Computed values

Task: estimate the PBE0-D3(BJ)/SMD//B3LYP-D4 result for the aqueous oxidation of the Ge-Si bond of Ge(OH)3-SiH3 (a cluster model of SiGe) by peracetic acid with HF (3 further explicit waters, etchant at 1 mol/L, its parts already together, multistep oxidation) (remark: this method missed its lab check).
Answer: Gibbs energy of the ninth transition state relative to the separated reactants (Ge-O forms, O-O breaks and 3 H transfers, 25 °C) 31.6 kJ/mol and Gibbs free energy of the product complex relative to the separated reactants at 25 °C -430.8 kJ mol⁻¹